Q: What does DFT-PBEsol give for LaHfRh₂ (space group P4/mmm, no. 123)?
A: The ρ × λ (directional average) is 10.54 10⁻¹⁶ Ω m², the resistivity–mean free path product in the basal plane is 10.57 10⁻¹⁶ Ω m², the ρ × λ parallel to the c axis is 10.47 10⁻¹⁶ Ω m², the VRH Poisson's ratio is 0.386, the longitudinal sound velocity vl (polycrystalline) is 3.948 km s⁻¹ and the polycrystalline transverse sound velocity is 1.698 km s⁻¹.

Q: What does DFT-PBEsol give for SrCo₂Ge₂ (space group I4/mmm, no. 139) (lattice fixed to that of SrRu₂Ge₂)?
A: The ρ × λ (directional average) is 14.16 10⁻¹⁶ Ω m², the resistivity–mean free path product in the basal plane is 13.55 10⁻¹⁶ Ω m² and the ρ × λ parallel to the c axis is 15.57 10⁻¹⁶ Ω m².

Task: estimate the DFT-PBEsol result for LaAuAs (space group P3m1, no. 156).
Answer: ρ × λ (directional average) 16.30 10⁻¹⁶ Ω m², resistivity–mean free path product in the basal plane 18.43 10⁻¹⁶ Ω m², ρ × λ parallel to the c axis 13.24 10⁻¹⁶ Ω m², VRH Poisson's ratio 0.297, longitudinal sound velocity vl (polycrystalline) 3.853 km s⁻¹ and polycrystalline transverse sound velocity 2.071 km s⁻¹

Q: What does DFT-PBEsol give for TaNbAl (space group I4mm, no. 107)?
A: The ρ × λ (directional average) is 9.854 10⁻¹⁶ Ω m², the resistivity–mean free path product in the basal plane is 11.66 10⁻¹⁶ Ω m², the ρ × λ parallel to the c axis is 7.524 10⁻¹⁶ Ω m², the VRH Poisson's ratio is 0.343, the longitudinal sound velocity vl (polycrystalline) is 4.997 km s⁻¹ and the polycrystalline transverse sound velocity is 2.444 km s⁻¹.

Q: What does DFT-PBEsol give for MgPd₂Zn (space group P4/mmm, no. 123)?
A: The ρ × λ (directional average) is 11.86 10⁻¹⁶ Ω m², the resistivity–mean free path product in the basal plane is 14.78 10⁻¹⁶ Ω m², the ρ × λ parallel to the c axis is 8.494 10⁻¹⁶ Ω m², the VRH Poisson's ratio is 0.332, the longitudinal sound velocity vl (polycrystalline) is 4.757 km s⁻¹ and the polycrystalline transverse sound velocity is 2.385 km s⁻¹.

Task: estimate the DFT-PBEsol result for Ti₂AuC (space group R-3m, no. 166).
Answer: ρ × λ (directional average) 9.738 10⁻¹⁶ Ω m², resistivity–mean free path product in the basal plane 7.603 10⁻¹⁶ Ω m², ρ × λ parallel to the c axis 22.21 10⁻¹⁶ Ω m², VRH Poisson's ratio 0.334, longitudinal sound velocity vl (polycrystalline) 5.311 km s⁻¹ and polycrystalline transverse sound velocity 2.650 km s⁻¹

Task: estimate the DFT-PBEsol result for SrHfPd2 (space group P4/mmm).
Answer: ρ × λ (directional average) 14.08 10⁻¹⁶ Ω m², resistivity–mean free path product in the basal plane 13.16 10⁻¹⁶ Ω m², ρ × λ parallel to the c axis 16.37 10⁻¹⁶ Ω m², VRH Poisson's ratio 0.322, longitudinal sound velocity vl (polycrystalline) 3.700 km s⁻¹ and polycrystalline transverse sound velocity 1.896 km s⁻¹

Q: What does DFT-PBEsol give for TaPdAl (space group I4mm, no. 107)?
A: The ρ × λ (directional average) is 16.68 10⁻¹⁶ Ω m², the resistivity–mean free path product in the basal plane is 14.22 10⁻¹⁶ Ω m², the ρ × λ parallel to the c axis is 25.45 10⁻¹⁶ Ω m², the VRH Poisson's ratio is 0.298, the longitudinal sound velocity vl (polycrystalline) is 5.203 km s⁻¹ and the polycrystalline transverse sound velocity is 2.793 km s⁻¹.